{"compound": "SiC", "space_group": "F-43m", "system": "interstitial Na at the C core of the Lomer edge dislocation, Burgers vector 1/2⟨110⟩, line along ⟨110⟩, glide plane (001), core structure: 5/7 ring, one defect per 12.3 Å of line", "method": "dielectric-dependent r2SCAN hybrid on r2SCAN geometries", "remark": "the same calculation in r2SCAN missed its lab check in Si; the crystal between the cell's cores is strongly sheared", "binding energy to the dislocation (positive if they attract, charge +1) [eV]": 4.93}